Crystal, Symmetry, System, Theory, Result
ordered LaGe0.5Si0.5, #38, -, TPSS, density of states N(E) averaged over approximately EF ± 0.2 eV 0.875 states/eV per atom; mean magnitude of the group velocity on the Fermi surface 3.033 10⁵ m/s
Ba3GaO, #221, -, PBEsol, density of states N(E) averaged over approximately EF ± 0.2 eV 0.940 states/eV per atom; VRH shear modulus G 17.72 GPa; modulus of elasticity (Hill average) 45.82 GPa; elastic stiffness c11 62.21 GPa; elastic stiffness c12 24.26 GPa; elastic stiffness c44 16.93 GPa
In2Al3AsBi4, #160, lattice fixed to that of In2Al3AsSb4, r2SCAN+SOC, density of states N(E) averaged over approximately EF ± 0.2 eV 0.065 states/eV per atom
NiAs-type IrSn, #194, -, r2SCAN, density of states N(E) averaged over approximately EF ± 0.2 eV 0.371 states/eV per atom; mean magnitude of the group velocity on the Fermi surface 8.235 10⁵ m/s
CoNi3S4, P-43m, -, r2SCAN+rVV10, density of states N(E) averaged over approximately EF ± 0.2 eV 0.582 states/eV per atom; electron spin polarization in an energy window around EF 53.19 %; maximum local spin moment 1.456 Bohr magnetons
Y2Pt3Si, #166, lattice fixed to that of Y2Rh3Si, LDA, density of states N(E) averaged over approximately EF ± 0.2 eV 0.436 states/eV per atom
ScAgNiSn, F-43m, -, r2SCAN, density of states N(E) averaged over approximately EF ± 0.2 eV 0.387 states/eV per atom; mean magnitude of the group velocity on the Fermi surface 4.581 10⁵ m/s; directionally averaged bare plasma frequency 3.659 eV; ρ0λ averaged over transport directions 18.04 10⁻¹⁶ Ω m²
TaVMoRu, #99, -, r2SCAN, density of states N(E) averaged over approximately EF ± 0.2 eV 0.374 states/eV per atom; mean magnitude of the group velocity on the Fermi surface 3.977 10⁵ m/s
SrCaAu2Zn, #44, +1% [001] uniaxial strain, r2SCAN, density of states N(E) averaged over approximately EF ± 0.2 eV 0.423 states/eV per atom; total energy per atom referenced to zero strain 0.465 meV per atom; applied uniaxial stress (σ > 0 for tension) 0.608 GPa
MgGa2, #191, -, LAK, density of states N(E) averaged over approximately EF ± 0.2 eV 0.286 states/eV per atom; mean magnitude of the group velocity on the Fermi surface 13.84 10⁵ m/s
theta-TaN, #187, -1.5% biaxial strain parallel to (10-10), PBEsol, density of states N(E) averaged over approximately EF ± 0.2 eV 0.033 states/eV per atom; total energy per atom referenced to zero strain 12.68 meV per atom; mean in-plane stress σ∥ (positive = tensile) -13.14 GPa
HfPtZn, Cmcm, -, PBEsol, density of states N(E) averaged over approximately EF ± 0.2 eV 0.429 states/eV per atom; VRH shear modulus G 58.13 GPa; modulus of elasticity (Hill average) 156.9 GPa; directionally averaged bare plasma frequency 4.233 eV; ρ0λ averaged over transport directions 15.04 10⁻¹⁶ Ω m²; Hill-averaged Poisson ratio 0.350